Calculated properties

Ta (P42/mnm), S migration by the interstitial mechanism, at the highest saddle for diffusion in three dimensions, S next to 7 Ta, host Ta displaced off the lattice sites / r2SCAN / shortest S-Ta distance 2.22 Å / distance of S from the nearest ideal Ta site (a vacated one) 1.47 Å / length of S's hop 1.84 Å